First-principles data

Calculations on a C atom (in C8H19MoN2O; bonded to 3 H and C; one of 6 alike) of the adsorbed product of the step O-Mo(NtBu)2(NMe2)* + H2O → O-Mo(NtBu)2(OH)* + HNMe2 (earlier: Mo(NtBu)2(NMe2)2 binds at O-H and loses NMe2 as HNMe2) on (101)-oriented α-cristobalite SiO₂ with a single-silanol surface concentration of 4.9 × 10¹⁴ cm⁻² (θ = 0.61 nm⁻²) with PBEsol ΔSCF on r²SCAN+rVV10 geometries (remark: not checked against measurements; the product may have lower forms) yield a core-level C 1s binding-energy shift (relative to C bonded to 3 H and C in gaseous Mo(NtBu)2(NMe2)2) of 0.20 eV.